| Crystal | Symmetry | Theory | Remark | Enthalpy of formation [eV/atom] |
|---|---|---|---|---|
| rhombohedral Cd4Mg3S6Se | R3m | r2SCAN meta-GGA | - | -1.13 |
| tetragonal TaNbSe5 | P4/nmm | DFT-LDA | doubtful: it includes the strain energy of another functional's geometry | -0.30 |
| rhombohedral IrSn | R-3m | optB88-vdW | doubtful: it includes the strain energy of another functional's geometry | 0.12 |
| hexagonal TaCu2Al | P63/mmc | SOGGA | - | -0.04 |
| SrRh4P3 | P4/mmm | r2SCAN meta-GGA | - | -0.98 |
| Nb2Co3Si Laves phase | - | optB88-vdW | doubtful: it includes the strain energy of another functional's geometry | -0.43 |
| orthorhombic LaEuAg2Cu2Ge4 | C222 | SevenNet-0 (machine-learned potential) | - | -0.45 |
| trigonal MnNiSb2 | P-3m1 | PET-OMat-S (machine-learned potential) | not the ground state | -0.14 |
| orthorhombic NaGe6 | Cmcm | PET-OMat-S (machine-learned potential) | - | -0.01 |
| cubic CrRuFeAl | F-43m | MACE-MPA-0 (machine-learned potential) | - | -0.22 |
| hexagonal BaAs | P63/mmc | PBEsol+D3 | doubtful: it includes the strain energy of another functional's geometry | -0.97 |
| orthorhombic VW3Se8 | Imm2 | WC | doubtful: it includes the strain energy of another functional's geometry | -0.56 |
| monoclinic ordered Ge0.75Sn0.25C | Pm | DFT-LDA | doubtful: it includes the strain energy of another functional's geometry | 0.88 |
| monoclinic Zr3Ti2VCu2 | C2 | PET-OMat-S (machine-learned potential) | - | 0.05 |
| cubic Li9NTe3 | Pm-3m | PET-MAD-S 1.6 (machine-learned potential) | - | -0.95 |
| Ge2PbCl7F | Cm | rev-vdW-DF2 | - | -1.18 |